- CuSn2As3 (space group Cc), +4.5% shear strain between [100] and [010]: DFT (r2SCAN) energy relative to the unstrained cell 5.668 meV/atom, shear stress 1.573 GPa
- Ti3MoCo3Al (space group P-6m2): hybrid DFT (HSE06) density of states within about 0.2 eV of the Fermi level 0.413 states/eV per atom
- KGaGeO4 (space group I-4), -1% uniaxial strain along [110]: CHGNet 0.3.0 (machine-learned potential) volume 17.1 Å³ per atom
- Tl3VO4 (space group Imm2): hybrid DFT (HSE06) calculated band gap 3.23 eV
- BaCaCd4As4 (space group Cmmm): hybrid DFT (HSE06) calculated smallest direct gap 0.155 eV, median energy of the optical transitions 2.925 eV
- Ti10TaNb (space group C2/m), (001)-plane biaxial strain: +2.4%: hybrid DFT (HSE06) density of states within about 0.4 eV of the Fermi level 1.069 states/eV per atom, energy relative to the unstrained cell 6.401 meV/atom, mean in-plane stress, positive in tension 2.402 GPa
- GdRh3Pd2 (space group P6322): PBE+U formation energy -0.28 eV per atom
- MnGeN2 (space group R-3m): v2-sregTM (remark: not the ground state) density of states within about 0.4 eV of the Fermi level 0.274 states/eV per atom, largest spin moment on one atom 2.674 μB [measured: MnGeN2 (phase not stated): ordered moment 4.8 μB (for Mn, 4.2 K)]
- α-CF4 (space group C2/c), pressure: 0.5 GPa: DSH calculated smallest direct gap 17.61 eV
- Kr (space group P63/mmc), pressure: 8 GPa: HSE06+D3 volume 29.0 Å³ per atom
- ErB2C (space group Pmma): HISS net magnetic moment 0.73 μB per atom
- LuSe5 (space group Cmcm), (010)-plane biaxial strain: +3%: optB88-vdW calculated band gap 0.00 eV
- Sr3Pb5O8 (space group I4mm): DFT-PBEsol (remark: doubtful) hole mass (harmonic mean over directions) 1.809 m_e
- Ba2AgAl (space group R3m): DFT-PBEsol density of states within about 0.2 eV of the Fermi level 0.791 states/eV per atom, mean Fermi velocity 2.671 10⁵ m/s
- Cr13Sn3 (space group Pm-3m): PET-OMat-S (machine-learned potential) volume 14.1 Å³ per atom
- RuCu3Al4 (space group P4/mmm): MACE-MPA-0 (machine-learned potential) elastic constant C44 87.87 GPa, Poisson's ratio (Hill average) 0.347, longitudinal speed of sound in a polycrystal 5.834 km/s, transverse speed of sound in a polycrystal 2.821 km/s, elastic Debye temperature 399.6 K